First-principles data

At the GGA-PBEsol level, the band of the bend of OH bonded to Si (the lower in wavenumber of 2 such; one mode per cell) at the reacting site before the step O-Ru(EtCp)* + N2H4 → O-Ru(NHNH2)* + EtCpH (earlier: Ru(EtCp)(dmpd) binds at O-H and loses dmpd as Hdmpd; dmpd = 2,4-dimethylpentadienyl) on (101) surface of α-cristobalite SiO₂ with 4.9 Q³ silanols/nm² (computational cell 1.6 nm² in area) (remark: not checked against measurements; another conformer than in r2SCAN+rVV10; rough, from few k-points) shows an infrared band strength per cell, summed over the two in-plane axes of 110 km/mol.